r²SCAN+rVV10 on r²SCAN geometries run on aluminium oxide in R-3c, cleavage along a (01-12) plane decorated with H interstitials, α-Al2O3-type structure, 4.1 H atoms/nm² = 1 per 2D primitive cell, no net charge, split between atomic layers 1.35 Å apart to give two O-terminated faces (remark: not checked against measurements; may depend on the slab's thickness) finished: change in the relaxed work of separation per H atom (its segregation energy from the crystal to the new surface, negative if it embrittles) = -2.08 eV, relative change in the relaxed work of separation (from the pure crystal's) = -31.2 %, relaxed work of separation (both faces together) = 3.03 J/m²